{"compound": "Ir3CoAl6", "space_group": "P3m1", "method": "PBEsol", "energy of formation [eV per atom]": -0.7}
{"compound": "AlSc₂LaN₄", "space_group": "P2/m", "method": "PBE", "energy of formation [eV per atom]": -1.3}
{"compound": "TiTaC2", "space_group": "P2/m", "method": "PBE+rVV10L", "remark": "doubtful: it includes the strain energy of another functional's geometry", "energy of formation [eV per atom]": -0.8}
{"compound": "ZrTiN2", "space_group": "C2/m", "method": "WC", "remark": "doubtful: it includes the strain energy of another functional's geometry", "energy of formation [eV per atom]": -1.9}